First-principles data

Formula & Case & Functional & Remark & Result \\
\hline
Mo(CO)5* → Mo(CO)4* + CO* on the Si-terminated (10-11) surface of hexagonal MoSi2 & - & optB88-vdW//rev-vdW-DF2 & the same calculation in rev-vdW-DF2 missed its lab check; the surface itself rearranges & activation barrier relative to the adsorbed reactant 0.33 eV \\
surface reaction SiHN(C(CH3)(NCH3))(CH3)(ads) → Me-amd(ads) + SiH(ads) on Ru(10-15) & Me-amd: N,N'-dimethylacetamidinate & RPBE//rev-vdW-DF2 & not checked against measurements & reaction energy for separately adsorbed reactants and products -0.96 eV \\
amorphous Ga-Zn mixed oxide with a molar Ga-to-Zn ratio of 2:1 & O atom (bonded to 2 Ga and 2 Zn at 1.84 to 2.29 Å), defect-free, quenched sample 1 & r²SCAN with semicore states & such values missed their lab check; a learned potential made the glass & ¹⁷O QCC (C_Q) -3.41 MHz \\
aqueous-phase hydrolysis of the Si-O linkage by H3O⁺ in the Si(OH)2F-OSiH3 cluster representing SiO2 & 1 further explicit water, etchant at 1 mol/L, associative path & LC-ωPBE-D3(BJ)/SMD//B3LYP-D4 & this method missed its lab check; with so few waters the separated reactants lie too high, so the etchant seems too reactive & Gibbs energy change ΔG for forming the prereaction complex from the separated reactants at 25 °C 28.3 kJ/mol; Gibbs free energy change for forming the intermediate adduct from the separated reactants at 25 °C 78.1 kJ/mol; ΔG(separated reactants → product complex) at 25 °C 54.1 kJ/mol \\